Simulation summary

r²SCAN+rVV10 gives a single W adatom on the Cu(111) surface whose outermost layer is one-quarter Ge (remark: the adatom is metastable, as it's lower once it enters or rearranges the surface; functionals disagree on its spin; the added element's arrangement is assumed) a shortest interatomic distance to Cu at the equilibrium adsorption site (lowest in energy) of 2.49 Å, an adatom z coordinate at its ground-state site, with the clean surface's topmost atom at z = 0 of 1.77 Å, a net Bader charge at the lowest-energy adsorption site of 0.29 e and a magnitude of the Hirshfeld atomic spin population N↑ − N↓ of the adatom at the minimum-energy site of 3.45 μ_B.